Formula & Space group & System & Method & E$_{form}$ [eV] \\
\hline
indium gallium aluminum antimonide (In$_2$GaAl$_3$Sb$_6$) & No. 156 & neutral In-site vacancy ($\mathrm{V_{In}}$) (site 1 of 2), 36-site supercell, all Δμ = 0 relative to the elemental phases & PET-OMat-S (machine-learned potential) & 1.82 \\